Computed values

| Crystal | Symmetry | Method | Calculated bandgap energy [eV] |
|---|---|---|---|
| monoclinic FeLi4Ni3O16P4 | Pm, #6 | r2SCAN+U | 2.50 |
| FeAgAl2 | P4/mmm | r2SCAN | 0.00 |